Simulation summary

formula  case  method  remark  BDE(0 K) [eV]
W(CO)5(N2)(g) dissociating to W(CO)4(N2)(g) and CO(g)  -  B2GP-PLYP-D3(BJ)//ωB97X-D3(BJ)  not checked against measurements  2.01
the gas-phase dissociation AsHI → AsI + H  -  ωB97M-V//ωB97X-D3(BJ)  not checked against measurements  2.75
Ta(CF3)Cl4(g) dissociating to TaCl4(g) and CF3(g)  -  r2SCAN-D4//ωB97X-D3(BJ)  not checked against measurements  2.11
BCl3(PH3)(g) dissociating to BCl3(g) and PH3(g)  -  ωB97M-V//ωB97X-D3(BJ)  not checked against measurements  0.16
reaction NCl2Br(g) → NCl2(g) + Br(g)  -  CCSD(T)//ωB97X-D3(BJ)  not checked against measurements  1.04
the gas-phase dissociation RuO2F2 → RuO2F + F  -  r2SCAN-D4//ωB97X-D3(BJ)  not checked against measurements  3.36
the gas-phase dissociation 4-NCC6H4NH2 → C7H4N (SMILES N#Cc1cc[c]cc1) + NH2  parent molecule: 4-aminobenzonitrile  PBE0-D3(BJ)//ωB97X-D3(BJ)  not checked against measurements  4.53
the gas-phase dissociation SeH(OMe) → SeH + OCH3  -  PBE0-D3(BJ)//ωB97X-D3(BJ)  not checked against measurements  2.01
reaction ZnCl2(AsH3)(g) → ZnCl(AsH3)(g) + Cl(g)  -  PBE0-D3(BJ)//ωB97X-D3(BJ)  not checked against measurements  4.44
reaction SiF3O(g) → SiF3(g) + O(g)  -  PBE0-D3(BJ)//ωB97X-D3(BJ)  not checked against measurements  4.80
reaction CF3CHO(g) → CF3CO(g) + H(g)  parent molecule: trifluoroacetaldehyde  CCSD(T)//ωB97X-D3(BJ)  not checked against measurements  3.92
the gas-phase dissociation TeS → Te + S  -  B2GP-PLYP-D3(BJ)//ωB97X-D3(BJ)  not checked against measurements  3.22
gas-phase dissociation SiH2Et2 → SiHEt2 + H  -  r2SCAN-D4//ωB97X-D3(BJ)  not checked against measurements  3.77
reaction TiF2(NH3)(g) → TiF(NH3)(g) + F(g)  -  r2SCAN-D4//ωB97X-D3(BJ)  not checked against measurements; a ground state's spin is unsure  6.62
bond breaking in a free NH molecule to give neutral N and H atoms  -  r2SCAN-D4//ωB97X-D3(BJ)  not checked against measurements  3.43
gas-phase dissociation GaCl2(OPh) → GaCl(OPh) + Cl  -  B2GP-PLYP-D3(BJ)//ωB97X-D3(BJ)  not checked against measurements  4.14
LaCl2(SH)(g) dissociating to LaCl2(g) and SH(g)  -  ωB97M-V//ωB97X-D3(BJ)  not checked against measurements  4.05
the gas-phase dissociation XeF2 → XeF + F  -  r2SCAN-D4//ωB97X-D3(BJ)  not checked against measurements  2.33
bond breaking in a free LaH molecule to give neutral La and H atoms  -  ωB97M-V//ωB97X-D3(BJ)  not checked against measurements; includes a large, rough spin-orbit shift; spin-contaminated; an atom's spin-orbit lowering may be too small  2.69
gas-phase dissociation Sb(vinyl)Cl2 → Sb(vinyl)Cl + Cl  -  CCSD(T)//ωB97X-D3(BJ)  not checked against measurements  3.34
the gas-phase dissociation Ni(PH3) → Ni + PH3  -  PBE0-D3(BJ)//ωB97X-D3(BJ)  not checked against measurements; the double hybrid and the other functionals disagree  0.71
reaction CH2Cl2(g) → CH2Cl(g) + Cl(g)  -  ωB97M-V//ωB97X-D3(BJ)  not checked against measurements  3.36
reaction GeH3(NCO)(g) → GeH2(NCO)(g) + H(g)  -  CCSD(T)//ωB97X-D3(BJ)  not checked against measurements  3.58
the gas-phase dissociation SiCl2(OiPr) → SiCl(OiPr) + Cl  -  ωB97M-V//ωB97X-D3(BJ)  not checked against measurements  2.57